| compound | space group | theory | result |
|---|---|---|---|
| Y-Zr-Zn compound YZrZn2 | P4/mmm | r2SCAN meta-GGA | B0 83 GPa |
| Cr2Na2S6Si | C2/m | r2SCAN meta-GGA | nearest-neighbour Si–S distance 2.30 Å; nearest-neighbour Cr–S distance 2.41 Å; nearest-neighbour Na–S distance 2.84 Å |
| Li4NiFeO6 (lithium nickel iron oxide) | C2 | r²SCAN+U | Ni 3d orbital occupancy per atom 8.0; band center ε_3d − E_VBM of occupied Ni states -4.02 eV; Fe 3d orbital occupancy per atom 5.9; band center ε_3d − E_VBM of occupied Fe states -3.91 eV; O 2p orbital occupancy per atom 5.1; band center ε_2p − E_VBM of occupied O states -2.90 eV |
| CmTaO4 | C2/c | r2SCAN meta-GGA | electron mass 15° off the c-axis 1.7 m₀; effective electron mass in the b direction 2.8 m₀; me* (15° from a*) 3.0 m₀ |
| Mg-Ir-Ag compound Mg3IrAg | Cmcm | r2SCAN meta-GGA | plasma energy 5.25 eV; rms Fermi velocity ⟨v_F²⟩^(1/2) 7.32 ×10⁵ m/s; product of electrical resistivity ρ and carrier mean free path λ 14.0 ×10⁻¹⁶ Ω m²; lowest plasma frequency ωp 4.51 eV; maximum plasma frequency 5.61 eV; resistivity scaling figure of merit ρλ for the best axis 11.9 ×10⁻¹⁶ Ω m² |
| NbV3(PO4)6 | P1 | r²SCAN+U | modulus of elasticity in shear 41.9 GPa; modulus of elasticity 101 GPa; Poisson's ratio 0.21; crystal density 3.03 g/cc; bulk modulus B 56.9 GPa; universal anisotropy index A^U 1.5 |
| Sr-In compound Sr2In17 | R-3m | r2SCAN meta-GGA | strontium electric field gradient (Vzz) -0.31 ×10²¹ V/m²; EFG asymmetry parameter η at the Sr site 0.00; Sr quadrupolar coupling magnitude 2.32 MHz; max. NQR freq. (Sr) 0.387 MHz |
| Ra2FePuO6 (radium iron plutonium oxide) | Fm-3m | r²SCAN+U | nearest-neighbour Fe–O distance 2.06 Å; nearest-neighbour Pu–O distance 2.16 Å; nearest-neighbour Ra–O distance 2.98 Å |
| PPd6Sr2Te | Pmmn | r2SCAN meta-GGA | calculated Eg 0.0 eV |
| LaZrP2 (lanthanum zirconium phosphide) | R-3m | r2SCAN meta-GGA | electronic DOS at the Fermi energy 0.40 per eV per atom |
| Sr-Pd-Pt compound Sr8PdPt2 | C2/m | r2SCAN meta-GGA | volume 40 Å^3/atom |
| CuAl(SO4)2Cl·14H2O | P-1 | HSE06 hybrid DFT | calculated Eg 4.9 eV |